Calculations on the decomposition of surface-bound CNH to surface-bound CN and hydrogen adatom on Mo(110) with harmonic transition-state theory on r²SCAN+rVV10//rev-vdW-DF2 (remark: the same calculation in rev-vdW-DF2 missed its lab check on barriers) yield a log10 of the forward rate constant in s⁻¹ (200 °C) of 4.3, a log10 of the forward rate constant in s⁻¹ (300 °C) of 5.8, a log10 of the forward rate constant in s⁻¹ (400 °C) of 7.0 and a log10 of the backward rate constant in s⁻¹ (300 °C, per site at unit coverages) of -2.3.
Calculations on the decomposition of surface-bound SiH2I2 to surface-bound SiHI2 and hydrogen adatom on Cu(111) with RPBE//rev-vdW-DF2 (remark: an adsorbate has partly split; the barrier may be far too high, as the path may not begin at the reactant's lowest pose; it probably has a faster way to split; only an estimate, as no saddle converged; a reactant or product has no intact minimum) yield an activation barrier from the adsorbed reactant of 0.70 eV.
With r²SCAN+rVV10, we obtain for a neutral In atom on Ga's site in clean (2×2)-reconstructed GaN(000-1) with gallium adatoms (1.05 nm² surface cell) a Bader charge of the In atom (in an adatom's place) of 1.24 e, a Bader charge of the In atom (in the second atomic layer) of 1.66 e, a Bader charge of the In atom (in the fourth atomic layer) of 1.58 e and a Bader charge of the In atom (in the sixth atomic layer) of 1.58 e.
With HSE06 ΔSCF on r²SCAN+rVV10 geometries, we obtain for an O atom (bonded to C, and to Si of the surface) of intact adsorbed acetone on dried amorphous SiO2, with strained, exposed Si and 1.4 free OH per nm² (coverage 0.69 per nm²) (remark: its lab check passed, but had no case like this; one small patch, and a learned potential made the glass; the surface is metastable, as it has a lower form; at best metastable, as a reacted form is lower; less sure, as electrons probably drifted into a level that the hole pulls down) a core-level O 1s binding energy (from the vacuum level of the adsorbate-free surface, calibrated to one measured line) of 540.38 eV and a core-level O 1s binding-energy shift (relative to the substrate's own line) of 2.22 eV.